First-principles data

formula	symmetry	functional	result
barium yttrium platinum oxide (Ba$_{8}$Y$_{3}$Pt$_{4}$O$_{18}$)	Pm-3m	r²SCAN	mean Bader charge (Ba) 1.55 e; mean Bader charge (Y) 2.16 e; mean Bader charge (Pt) 0.98 e; mean Bader charge (O) -1.27 e
RbTlGe2Cl6	C2/c	r2SCAN+rVV10	mean Bader charge (Rb) 0.87 e; mean Bader charge (Tl) 0.76 e; mean Bader charge (Ge) 1.11 e; mean Bader charge (Cl) -0.64 e
potassium mercury thallium telluride (KHgTlTe)	F-43m	r2SCAN+rVV10	mean Bader charge (K) 0.78 e; mean Bader charge (Hg) -0.16 e; mean Bader charge (Tl) 0.37 e; mean Bader charge (Te) -0.98 e
sodium lithium silver chloride (Na$_{2}$LiAgCl$_{4}$)	Imma	r²SCAN	mean Bader charge (Na) 0.88 e; mean Bader charge (Li) 0.93 e; mean Bader charge (Ag) 0.61 e; mean Bader charge (Cl) -0.82 e
Mo-Ir-Zn compound MoIr$_{2}$Zn$_{2}$	Cmmm	r²SCAN	mean Bader charge (Mo) 0.98 e; mean Bader charge (Ir) -0.79 e; mean Bader charge (Zn) 0.30 e
yttrium tin arsenide (Y$_{2}$SnAs)	Cmcm	r2SCAN+rVV10	mean Bader charge (Y) 1.67 e; mean Bader charge (Sn) -1.43 e; mean Bader charge (As) -1.92 e
Ni-Rh-Pd-Pt compound NiRhPdPt	I-4m2	r²SCAN	mean Bader charge (Ni) 0.37 e; mean Bader charge (Rh) 0.07 e; mean Bader charge (Pd) -0.06 e; mean Bader charge (Pt) -0.39 e
PdCr(NH$_{3}$)$_{4}$O$_{4}$	I4$_{1}$/amd	r2SCAN+rVV10	mean Bader charge (Pd) 0.75 e; mean Bader charge (Cr) 2.18 e; mean Bader charge (O) -0.97 e; mean Bader charge (N) -1.15 e; mean Bader charge (H) 0.46 e
Mg-Al compound MgAl$_{3}$	P6$_{3}$/mmc	r²SCAN	mean Bader charge (Mg) 1.56 e; mean Bader charge (Al) -0.52 e
cesium potassium gallium antimonide (Cs$_{2}$KGaSb$_{2}$)	Ibam	r2SCAN+rVV10	mean Bader charge (Cs) 0.69 e; mean Bader charge (K) 0.71 e; mean Bader charge (Ga) 0.28 e; mean Bader charge (Sb) -1.19 e
La-Pt-Zn compound La$_{6}$Pt$_{13}$Zn$_{4}$	Im-3m	r²SCAN	mean Bader charge (La) 1.62 e; mean Bader charge (Pt) -0.87 e; mean Bader charge (Zn) 0.41 e
Sc-Mg-In compound ScMgIn	P6$_{3}$/mmc	r²SCAN	mean Bader charge (Sc) 1.32 e; mean Bader charge (Mg) 1.40 e; mean Bader charge (In) -2.71 e
SnP3O9	P-6c2	r²SCAN	mean Bader charge (Sn) 2.24 e; mean Bader charge (P) 3.87 e; mean Bader charge (O) -1.54 e
LaFeGe$_{2}$O$_{7}$	P2$_{1}$/c	r2SCAN+U	mean Bader charge (La) 2.27 e; mean Bader charge (Fe) 1.95 e; mean Bader charge (Ge) 2.47 e; mean Bader charge (O) -1.31 e
COSCl2	P21/c	r2SCAN+rVV10	mean Bader charge (C) 1.10 e; mean Bader charge (O) -1.16 e; mean Bader charge (S) 0.46 e; mean Bader charge (Cl) -0.20 e
La-Mg-Sn compound La$_{3}$Mg$_{2}$Sn$_{4}$	C2/m	r²SCAN	mean Bader charge (La) 1.36 e; mean Bader charge (Mg) 1.45 e; mean Bader charge (Sn) -1.74 e